Calculated properties

LDA on r²SCAN+rVV10 geometries gives an unsupported (101) thin film of I41/amd anatase TiO$_{2}$ with a thickness of 6 metal-atom layers ((2×1) slab cell, clean, 1 Mg-for-Ti substitution and 1 V_O per 39 Å² surface unit cell, dopants in the surface cation plane) (remark: not checked against measurements) a solution energy (taking up rock-salt MgO and giving off rutile TiO2) of 0.736 eV per Mg and a vacuum-level offset of the doped film minus that of the undoped film (dopant-side face relative to the opposite face) of -0.51 eV.
PBEsol on r²SCAN+rVV10 geometries predicts that a free-standing (101) film of 6 cation layers cut from tetragonal (P42/nmc) ZrO2 (indexed on a 3.6 × 3.6 × 5.2 Å cell, bare, doped with 1 Mg for Zr and 1 O vacancy per 45 Å² cell, dopants in the middle layers) (remark: not checked against measurements; the doped film is only metastable; includes a rearrangement of a face) has a ΔE$_{sol}$ for host + rock-salt MgO → Mg-doped host + monoclinic ZrO$_{2}$ of 1.118 eV per Mg and an absolute change in vacuum-level offset upon doping of 0.31 eV.
PBEsol on r²SCAN+rVV10 geometries gives a free-standing (100) slab of polar orthorhombic (Pca21) HfO$_{2}$ with 6 cation layers (polarization axis c, 1×2 in-plane supercell, no surface passivation, 1 Hf replaced by Mg plus 1 O vacancy per 51 Å², substitution in the cation layer nearest the surface) (remark: not checked against measurements; the doped film is only metastable) a ΔE$_{sol}$ for host + rock-salt MgO → Mg-doped host + monoclinic HfO$_{2}$ of 0.160 eV per Mg and a vacuum-level offset of the doped film minus that of the undoped film (dopant-side face relative to the opposite face) of -0.04 eV.
one-shot HSE06 on r²SCAN+rVV10 orbitals and geometries predicts that an unsupported ultrathin film of alpha-phase Al$_{2}$O$_{3}$ (corundum, R$\bar{3}$c) consisting of 7 cation layers parallel to (0001) (hkl in the 4.8 × 4.8 × 13.0 Å setting, 2×2 supercell, unpassivated, 2 Mg-substituted Al sites and 1 O vacancy per 78 Å² cell, dopants in the centre of the film) (remark: not checked against measurements) has a solution energy (taking up rock-salt MgO and giving off corundum) of 1.541 eV per Mg.